{"compound": "SrCa2Ga", "space_group": "Pnma", "method": "r2SCAN", "abs(C_Q) for Ca [MHz]": 2.79, "highest nuclear quadrupole resonance frequency of calcium [MHz]": 0.588, "V_zz(Ga) [×10²¹ V/m²]": -5.04, "EFG asymmetry parameter η at the Ga site": 0.70, "abs(C_Q) for Ga [MHz]": 20.9, "highest nuclear quadrupole resonance frequency of gallium [MHz]": 11.3}
{"compound": "triclinic OsKH₂Cl₈", "space_group": "P1̄, triclinic", "method": "r²SCAN+rVV10", "abs(C_Q) for Os [MHz]": 130, "highest nuclear quadrupole resonance frequency of osmium [MHz]": 73.6}
{"compound": "monoclinic AuBa₅O", "space_group": "C2/c, monoclinic", "method": "r2SCAN", "abs(C_Q) for O [MHz]": 0.192, "highest nuclear quadrupole resonance frequency of oxygen [MHz]": 0.054}
{"compound": "hexagonal Al₃AuSc₃Si₂", "space_group": "P6̄2m, hexagonal", "method": "r2SCAN", "abs(C_Q) for Au [MHz]": 87.1, "highest nuclear quadrupole resonance frequency of gold [MHz]": 43.6}
{"compound": "CaAuSi2", "space_group": "P21/m", "method": "r2SCAN", "abs(C_Q) for Au [MHz]": 311, "highest nuclear quadrupole resonance frequency of gold [MHz]": 177}
{"compound": "monoclinic In₃Ir₂Ca₂", "space_group": "C2/m, monoclinic", "method": "r2SCAN", "abs(C_Q) for Ir [MHz]": 408, "highest nuclear quadrupole resonance frequency of iridium [MHz]": 222}
{"compound": "monoclinic IrPd₂Te₆", "space_group": "C2/m, monoclinic", "method": "r²SCAN+rVV10", "abs(C_Q) for Ir [MHz]": 265, "highest nuclear quadrupole resonance frequency of iridium [MHz]": 133}
{"compound": "rhombohedral Ir₃NpRb₂O₁₂", "space_group": "R3̄m, rhombohedral", "method": "r2SCAN", "abs(C_Q) for Ir [MHz]": 579, "highest nuclear quadrupole resonance frequency of iridium [MHz]": 308}
{"compound": "orthorhombic AuRbPo", "space_group": "Pmma, orthorhombic", "method": "r²SCAN+rVV10", "abs(C_Q) for Au [MHz]": 479, "highest nuclear quadrupole resonance frequency of gold [MHz]": 256}
{"compound": "monoclinic OsAuBr₆", "space_group": "C2/m, monoclinic", "method": "r²SCAN+rVV10", "abs(C_Q) for Os [MHz]": 266, "highest nuclear quadrupole resonance frequency of osmium [MHz]": 135}
{"compound": "rhombohedral PtLa₂Sr", "space_group": "R3̄m, rhombohedral", "method": "r2SCAN", "abs(C_Q) for La [MHz]": 3.98, "highest nuclear quadrupole resonance frequency of lanthanum [MHz]": 0.852, "V_zz(Pt) [×10²¹ V/m²]": -1.59, "EFG asymmetry parameter η at the Pt site": 0.00}
{"compound": "tetragonal Sn₄Au₂Ba", "space_group": "P4₂/mnm, tetragonal", "method": "r2SCAN", "abs(C_Q) for Au [MHz]": 71.6, "highest nuclear quadrupole resonance frequency of gold [MHz]": 36.4}
{"compound": "hexagonal Al₃IrSr₂", "space_group": "P6₃/mmc, hexagonal", "method": "r2SCAN", "abs(C_Q) for Ir [MHz]": 255, "highest nuclear quadrupole resonance frequency of iridium [MHz]": 127}
{"compound": "monoclinic OsBiSe", "space_group": "P2₁/c, monoclinic", "method": "r2SCAN", "abs(C_Q) for Os [MHz]": 200, "highest nuclear quadrupole resonance frequency of osmium [MHz]": 102}
{"compound": "triclinic MnHg₂CsI₈", "space_group": "P1̄, triclinic", "method": "r²SCAN+U+rVV10", "abs(C_Q) for Hg [MHz]": 209, "highest nuclear quadrupole resonance frequency of mercury [MHz]": 115, "EFG asymmetry parameter η at the Mn site": 0.41}
{"compound": "rhombohedral HfAuN", "space_group": "R3̄m, rhombohedral", "method": "r2SCAN", "abs(C_Q) for Hf [MHz]": 1475, "highest nuclear quadrupole resonance frequency of hafnium [MHz]": 316}
{"compound": "orthorhombic Sn₂IrNi", "space_group": "Pmma, orthorhombic", "method": "r2SCAN", "abs(C_Q) for Ir [MHz]": 717, "highest nuclear quadrupole resonance frequency of iridium [MHz]": 359}
{"compound": "orthorhombic Hg₂RbSe₂I", "space_group": "Cmcm, orthorhombic", "method": "r²SCAN+rVV10", "abs(C_Q) for Hg [MHz]": 604, "highest nuclear quadrupole resonance frequency of mercury [MHz]": 303}
{"compound": "tetragonal In₂IrCo₂Sc₅", "space_group": "P4/mbm, tetragonal", "method": "r2SCAN", "abs(C_Q) for Ir [MHz]": 247, "highest nuclear quadrupole resonance frequency of iridium [MHz]": 124}
{"compound": "tetragonal Ga₂Au₂La", "space_group": "I4/mmm, tetragonal", "method": "r2SCAN", "abs(C_Q) for Au [MHz]": 52.0, "highest nuclear quadrupole resonance frequency of gold [MHz]": 26.0}
{"compound": "orthorhombic Ir₂Mg₅La", "space_group": "Immm, orthorhombic", "method": "r2SCAN", "abs(C_Q) for Ir [MHz]": 217, "highest nuclear quadrupole resonance frequency of iridium [MHz]": 109}
{"compound": "hexagonal AuThSi", "space_group": "P6̄m2, hexagonal", "method": "r2SCAN", "abs(C_Q) for Au [MHz]": 155, "highest nuclear quadrupole resonance frequency of gold [MHz]": 77.3, "V_zz(Si) [×10²¹ V/m²]": -1.65}
{"compound": "tetragonal Ga₄AuRh₃La₂", "space_group": "P4̄m2, tetragonal", "method": "r2SCAN", "abs(C_Q) for Au [MHz]": 165, "highest nuclear quadrupole resonance frequency of gold [MHz]": 82.5}
{"compound": "rhombohedral AuBiSeS", "space_group": "R3m, rhombohedral", "method": "r²SCAN+rVV10", "abs(C_Q) for Au [MHz]": 587, "highest nuclear quadrupole resonance frequency of gold [MHz]": 293}
{"compound": "Ni2Pd3Au", "space_group": "P4/mmm", "method": "r2SCAN", "abs(C_Q) for Au [MHz]": 34.4, "highest nuclear quadrupole resonance frequency of gold [MHz]": 17.2}
{"compound": "triclinic UAu₂KI₈", "space_group": "P1̄, triclinic", "method": "r²SCAN+rVV10", "abs(C_Q) for Au [MHz]": 360, "highest nuclear quadrupole resonance frequency of gold [MHz]": 194}
{"compound": "tetragonal AlAu₂Mg", "space_group": "P4/mmm, tetragonal", "method": "r2SCAN", "abs(C_Q) for Au [MHz]": 12.9, "highest nuclear quadrupole resonance frequency of gold [MHz]": 6.47}
{"compound": "rhombohedral Al₄AuGdGe₂", "space_group": "R3̄m, rhombohedral", "method": "r2SCAN", "abs(C_Q) for Au [MHz]": 93.3, "highest nuclear quadrupole resonance frequency of gold [MHz]": 46.6}
{"compound": "Mg3AuAl3Si2", "space_group": "P-62m", "method": "r2SCAN", "abs(C_Q) for Au [MHz]": 30.7, "highest nuclear quadrupole resonance frequency of gold [MHz]": 15.4}
{"compound": "hexagonal ZnAuZr", "space_group": "P6̄m2, hexagonal", "method": "r2SCAN", "abs(C_Q) for Au [MHz]": 347, "highest nuclear quadrupole resonance frequency of gold [MHz]": 174}
{"compound": "monoclinic Ir₂NiMg₈", "space_group": "C2/m, monoclinic", "method": "r2SCAN", "abs(C_Q) for Ir [MHz]": 98.5, "highest nuclear quadrupole resonance frequency of iridium [MHz]": 55.1}
{"compound": "tetragonal AuPt₉V₂", "space_group": "P4/mmm, tetragonal", "method": "r2SCAN", "abs(C_Q) for Au [MHz]": 81.8, "highest nuclear quadrupole resonance frequency of gold [MHz]": 40.9}